monoclinic hafnium dioxide (space group P2_1/c), Zr replacing Hf (Zr_{Hf}), total magnetization (μB): 0 for q = 0, 1 for q = -1; HISS (remark: such values missed their lab check); vertical photoionisation energy for electron release from charge state -1: 1.24 eV